PBEsol on HSE06 geometries predicts that the N-H pair (N_O–H_i) in α-aluminum oxide (charge +1, spin 1/2, about C1 symmetry, nucleus: Al with 5 O at 1.82 to 2.01 Å and 1 N at 2.18 Å, 2.18 Å from the atom with the most spin) (remark: the isotropic part lacks core polarization) has an isotropic ²⁷Al HFCC of -10.0 MHz and a b(²⁷Al) = (A∥ − A_iso)/2 of 1.58 MHz.